First-principles data

- ScGeTe(100) slab in P4/nmm, 5.7 Å film: HSE06 computed VBM–CBM gap 0.0 eV